Calculated properties

DFT-HSE06 gives rhombohedral cobalt aluminum oxide CoAl3O6 in R3, rhombohedral a bulk modulus K at the HSE06 level of 263 GPa, a shear modulus (HSE06) of 166 GPa and a modulus of elasticity (HSE06) of 412 GPa.
DFT-r2SCAN predicts that tetragonal barium iron oxide BaFeO3 (1 0 1) in I4/mmm, tetragonal has a surface energy per unit area of 0.82 J/m².
DFT-r2SCAN predicts that orthorhombic FeNi2 intermetallic in Pmma, orthorhombic has a mean atomic volume of 11.0 Å^3/atom.
DFT-r2SCAN predicts that orthorhombic Ti2TcPd5 intermetallic in Pmmm, orthorhombic (remark: the magnetic order is undecided) has a site magnetic moment (max.) of 0.46 μ_B, a spontaneous magnetization of 0.00 T, an unsigned degree of spin polarisation at E_F of 0.00 % and an energetic preference for ferromagnetism over the lowest-lying alternative ordering of -4 meV per magnetic atom.
DFT-HSE06 gives orthorhombic palladium silver selenide PdAg2Se in Cmcm, orthorhombic a calculated E_g of 0.00 eV.
DFT-r2SCAN predicts that orthorhombic Ni9SiB2 in Pnma, orthorhombic has a K_0 of 231 GPa.
r2SCAN+U gives orthorhombic barium nickel platinum oxide Ba2NiPtO6 in Pmn21, orthorhombic a G of 37 GPa and a Young's modulus of 96 GPa.
HSEsol gives tetragonal Ba5Sr2O5(O2)2 in I4/mmm, tetragonal a calculated smallest direct gap of 3.39 eV, a density of 5.82 g cm⁻³ and an energy above the convex hull of competing phases of 36 meV/atom.